First-principles data

Crystal & Case & Method & Remark & Result \\
\hline
clean AlN(10-10) & Si atom (in SiH3; bonded to 3 H, and to N of the surface) of reacted SiH4 (split into SiH3 (on N) and H (on Al)), adsorption density 1.08 nm⁻² & r2SCAN+rVV10 & other products may be lower & shortest bond length Si-H 1.47 Å; longest bond length Si-H 1.57 Å; bond length Si-N (to the surface) 1.72 Å; height above the adsorbate-free surface's top heavy atom 1.7 Å \\
bare (110)-oriented molybdenum surface & Si atom (bonded to 3 H and N, and to 2 Mo of the surface) of intact adsorbed trisilylamine, adsorption density 0.89 nm⁻² & r2SCAN+rVV10 & partly dissociated, with a bond stretched by over 18%; at best metastable, as a reacted form is lower & shortest bond length Si-H 1.49 Å; longest bond length Si-H 1.69 Å; bond length Si-N 1.82 Å; bond length Si-Mo (to the surface) 2.57 Å; height above the adsorbate-free surface's top heavy atom 2.1 Å \\
clean (100) surface of silicon with p(2×2) ordering of buckled dimers & Si atom (bonded to 3 H and N) of intact adsorbed SiH3(NiPr2), adsorption density 0.85 nm⁻² & r2SCAN+rVV10 & at best metastable, as a reacted form is lower & shortest bond length Si-H 1.47 Å; longest bond length Si-H 1.61 Å; bond length Si-N 1.69 Å; height above the adsorbate-free surface's top heavy atom 2.4 Å \\
bare (111)-oriented copper surface & Si atom (in SiH3; bonded to 3 H, and to 3 Cu of the surface) of the adsorbed product of the step SiH4 → SiH3* + H*, adsorption density 1.14 nm⁻² & r2SCAN+rVV10 & the product may have lower forms & shortest bond length Si-H 1.49 Å; longest bond length Si-H 1.57 Å; shortest bond length Si-Cu (to the surface) 2.39 Å; longest bond length Si-Cu (to the surface) 2.50 Å; height above the adsorbate-free surface's top heavy atom 2.0 Å \\
hydroxylated (0001) surface of α-Al2O3 with a bridging OH density of 15.3 nm⁻² & Si atom (in H2ISi; bonded to 2 H and I, and to O of the surface) of the adsorbed product of the step O-H* + SiH2I2 → O-SiH2I* + HI, adsorption density 0.73 nm⁻² & r2SCAN+rVV10 & the product may have lower forms & shortest bond length Si-H 1.46 Å; longest bond length Si-H 1.48 Å; bond length Si-I 2.55 Å; bond length Si-O (to the surface) 1.62 Å; height above the adsorbate-free surface's top heavy atom 1.6 Å \\
amorphous InGaZnO4 with 6.9 OH per nm² & Si atom (bonded to 3 H and N, and to O of the surface) of intact adsorbed trisilylamine, coverage 0.86 per nm² & r2SCAN+rVV10 & one small patch, and a learned potential made the glass; the surface is metastable, as it has a lower form; at best metastable, as a reacted form is lower & shortest bond length Si-H 1.48 Å; longest bond length Si-H 1.49 Å; bond length Si-N 1.87 Å; bond length Si-O (to the surface) 2.00 Å; height above the adsorbate-free surface's top heavy atom 0.5 Å \\